First-principles data

crystal  symmetry  system  functional  Ar vibrational energy ħω (lowest of three modes, frozen host lattice) [meV]  intermediate ħω of the three localized Ar modes in a rigid host lattice [meV]  energy of the highest of the three local vibrational modes of Ar in a frozen host lattice [meV]
titanium trialuminide  No. 139  one Ar atom captured by the Al monovacancy, the lowest of the inequivalent Al sites, Ar next to 4 Ti and 8 Al  r2SCAN meta-GGA  19  19  28
tungsten carbide  No. 187  one Ar atom captured by the W monovacancy, Ar next to 6 C and 7 W  r2SCAN meta-GGA  29  29  37